According to RPBE//r2SCAN+rVV10, a neutral Sn atom on Ga's site in clean GaN(000-1)-(2×2) with Ga adatoms (surface supercell of 1.05 nm²) (remark: r2SCAN+rVV10 missed its lab check; the polar slab has an unscreened field; the reference has a trapped carrier, so it depends on that one's depth) has a segregation energy, sixth layer → adatom position, negative if favourable of -1.53 eV, a 6th-to-2nd-layer segregation energy, negative when segregation is favoured of -0.69 eV and an energy of the atom in the fourth layer relative to the sixth layer of -0.25 eV.